DFT results

LDA on r2SCAN+rVV10 geometries gives a free-standing (001) slab of nonpolar orthorhombic (Pbcn) Hf0.5Zr0.5O2 with 4 cation layers (indices in the a, b, c = 5.0, 5.7, 5.2 Å setting, Hf/Zr alternating plane by plane, adsorbate-free) (remark: not checked against measurements) a surface energy per unit area (mean of both faces) of 1.8 J/m2, a relative energy ΔE referenced to monoclinic P21/c bulk of 981.0 meV per cation, a total energy of the corresponding bulk phase relative to the bulk m-phase (P21/c) of 194.3 meV per cation and an absolute vacuum-level difference between the two surfaces of 0.00 eV.

PBEsol on r2SCAN+rVV10 geometries gives a free-standing (100) film of 6 cation layers cut from monoclinic (P21/c) HfO2 (bare) (remark: not checked against measurements) a surface energy per unit area (mean of both faces) of 1.8 J/m2, a relative energy ΔE referenced to monoclinic P21/c bulk of 513.6 meV per cation and an absolute vacuum-level difference between the two surfaces of 0.00 eV.